Compound; Symmetry; Theory; Result
Sr2MgCu2; P4/mbm; r2SCAN; "reflectance (450 nm) 50 %; reflectance (550 nm) 68 %; reflectance (633 nm) 74 %; reflectance (650 nm) 74 %"
YNbCo2Sb2; Pmn21; r2SCAN; volume 19 Å³ per atom
CoIr5; P-62m; r2SCAN; states at the Fermi level 0.84 per eV per atom
BaPbPdF6; Aea2; r2SCAN; "energy above hull 7 meV/atom; cohesive energy 4.31 eV/atom; density 6.05 g/cm³; formation energy with spin-orbit coupling -2.683 eV/atom"
AgPdO3; Cmmm; r2SCAN; "elastic constant (C11) 292 GPa; elastic constant (C12) 149 GPa; elastic constant (C13) 115 GPa; elastic constant (C22) 278 GPa; elastic constant (C23) 136 GPa; elastic constant (C33) 239 GPa"
LaAu2GaAl; P4/nmm; r2SCAN; "interband ε2 (0.5 eV) 58; interband ε2 (0.75 eV) 37; interband ε2 (1 eV) 37; interband ε2 (1.25 eV) 27; interband ε2 (1.5 eV) 21; interband ε2 (2 eV) 16"
Hf2Ir5Ge; Pbam; r2SCAN; "interband ε2 (3 eV) 25; interband ε2 (5 eV) 15"
Y4Bi2PTe; P2/m; r²SCAN+rVV10; "electrons per atom (filled shells, Y 4d) 2.0; electrons per atom (filled shells, Bi 6s) 1.6; band centre from the Fermi level (filled shells, Bi 6s) -11.16 eV; electrons per atom (filled shells, Bi 6p) 3.9; band centre from the Fermi level (filled shells, Bi 6p) -2.57 eV; electrons per atom (filled shells, P 3p) 4.1"
CaPtTeO6; P312; r²SCAN + spin-orbit coupling; r2SCAN gap with the coupling 2.67 eV
Ca3Cu6Zn2; Im-3m; r2SCAN; "mean Bader basin volume (Ca) 14.8 Å³; mean Bader basin volume (Cu) 17.2 Å³; mean Bader basin volume (Zn) 19.6 Å³"
LiTlSm2S4; Cmcm; r²SCAN+rVV10; "nearest neighbours (Li–S) 2.36 Å; nearest neighbours (Sm–S) 2.77 Å; nearest neighbours (Tl–S) 3.15 Å"
ZrNbMo; I4mm; r2SCAN; "quadrupole coupling size (Nb) 38.5 MHz; highest NQR line (Nb) 6.42 MHz; field gradient Vzz (Mo) 3.51 ×10²¹ V/m²; field gradient's asymmetry (Mo) 0.00; quadrupole coupling size (Mo) 1.87 MHz; highest NQR line (Mo) 0.561 MHz"